SrHgSn (space group P63mc) by PBEsol -> density of states within about 0.2 eV of the Fermi level 0.138 states/eV per atom
RhPd (space group P-3m1) by r2SCAN -> density of states within about 0.2 eV of the Fermi level 1.858 states/eV per atom, mean Fermi velocity 2.708 10⁵ m/s
W3B (space group Cmcm) by OFR2 -> density of states within about 0.2 eV of the Fermi level 0.522 states/eV per atom
VPd2Cu(110) slab (space group P4/mmm), thickness t = 5.8 Å by PBEsol -> density of states within about 0.2 eV of the Fermi level 0.968 states/eV per atom
Ti3AgTe6(11-20) slab (space group R-3), thickness t = 9.8 Å by GAM -> density of states within about 0.2 eV of the Fermi level 0.552 states/eV per atom
Y2Ni2Sn, film with its surfaces parallel to the (010) planes, around 11 Å in thickness by HISS -> density of states within about 0.2 eV of the Fermi level 0.460 states/eV per atom
Sr3Pd2Ge4(110) slab (space group C2/m), thickness t = 7.8 Å by HISS -> density of states within about 0.2 eV of the Fermi level 0.389 states/eV per atom
Sc2RuSn (space group P4/mmm), (110) surface, 6.8 Å film by PBEsol (remark: doubtful) -> density of states within about 0.2 eV of the Fermi level 0.777 states/eV per atom
Ni3Ga2Al(11-20) slab (space group P-3m1), thickness t = 8.1 Å by LDA -> density of states within about 0.2 eV of the Fermi level 0.523 states/eV per atom
HfWO4, film with its surfaces parallel to the (100) planes, film thickness ca. 10 Å, Miller indices {110} referred to the underlying tetragonal lattice by MGGAC -> density of states within about 0.2 eV of the Fermi level 0.448 states/eV per atom
In6Ga2Bi(010) slab (space group C2/m), thickness t = 9.4 Å by r2SCAN (remark: doubtful) -> density of states within about 0.2 eV of the Fermi level 0.422 states/eV per atom
Nb3Rh7(100) slab (space group C2/m), thickness t = 6.9 Å by r2SCAN -> density of states within about 0.2 eV of the Fermi level 0.718 states/eV per atom
Au5CuBi4(110) slab (space group I4), thickness t = 18.2 Å by LDA -> density of states within about 0.2 eV of the Fermi level 0.451 states/eV per atom
BaPt2As2(100) slab (space group I4/mmm), thickness t = 6.7 Å by HSEsol (remark: doubtful) -> density of states within about 0.2 eV of the Fermi level 0.363 states/eV per atom
FeCoNi, (001) film, about 11 Å thick (on the ordered crystal's own axes), with Cu for the outermost Fe by HSE06 -> density of states within about 0.2 eV of the Fermi level 0.289 states/eV per atom, spin polarisation near the Fermi level -34.00 %, largest spin moment on one atom 3.183 μB
Hf3Si(111) slab (space group Pm-3m), thickness t = 7.3 Å by HSE06 -> density of states within about 0.2 eV of the Fermi level 0.897 states/eV per atom
Hf3IrAu2Al3 (space group P-62m) by HISS -> density of states within about 0.2 eV of the Fermi level 0.340 states/eV per atom
AgSn4Sb5(110) slab (space group I4/mmm), thickness t = 12.0 Å by SOGGA (remark: doubtful) -> density of states within about 0.2 eV of the Fermi level 0.468 states/eV per atom
SbVS4 (space group P2/m), two-dimensional crystal, thickness of 3 layers by rev-vdW-DF2 (remark: doubtful) -> density of states within about 0.2 eV of the Fermi level 0.332 states/eV per atom
SrAg3Ga(100) slab (space group I4mm), thickness t = 7.0 Å by HSE06 -> density of states within about 0.2 eV of the Fermi level 0.453 states/eV per atom
LaNiAu2 (space group Cmcm) by OFR2 -> density of states within about 0.2 eV of the Fermi level 0.535 states/eV per atom
V2In(100) slab (space group I4/mmm), thickness t = 4.7 Å by HSE06 -> density of states within about 0.2 eV of the Fermi level 0.508 states/eV per atom
WTi2VC4, film with its surfaces parallel to the (11-20) planes, around 8 Å in thickness by PBEsol -> density of states within about 0.2 eV of the Fermi level 0.410 states/eV per atom
CeRh2Ge2 (space group I4/mmm) by LDA+SOC -> density of states within about 0.2 eV of the Fermi level 1.779 states/eV per atom, largest orbital moment on one atom, in size 0.234 μB
AuSnAs (space group P3m1) by HSE06 -> density of states within about 0.2 eV of the Fermi level 0.403 states/eV per atom, mean Fermi velocity 10.43 10⁵ m/s
Li4IrO5 (space group I4/m) by HSE06 -> density of states within about 0.2 eV of the Fermi level 0.274 states/eV per atom
Ca3CuN2O(110) slab (space group P4/mmm), thickness t = 7.4 Å by HISS -> density of states within about 0.2 eV of the Fermi level 0.328 states/eV per atom
NbW(001) slab (space group P4/nmm), thickness t = 12.9 Å by PBEsol -> density of states within about 0.2 eV of the Fermi level 1.159 states/eV per atom
VRh2, film with its surfaces parallel to the (100) planes, t ≈ 10 Å, outermost Rh atoms replaced with Ni by AM05 -> density of states within about 0.2 eV of the Fermi level 1.129 states/eV per atom
ZrCo2P2(11-20) slab (space group P-3m1), thickness t = 5.4 Å by PBEsol -> density of states within about 0.2 eV of the Fermi level 0.923 states/eV per atom
Cr4InAlC2(11-20) slab (space group P-6m2), thickness t = 7.2 Å by r2SCAN (remark: doubtful) -> density of states within about 0.2 eV of the Fermi level 0.540 states/eV per atom, spin polarisation near the Fermi level 41.85 %, largest spin moment on one atom 2.989 μB
TiIr3(0001) slab (space group P6_3/mmc), thickness t = 8.8 Å by PBEsol -> density of states within about 0.2 eV of the Fermi level 1.254 states/eV per atom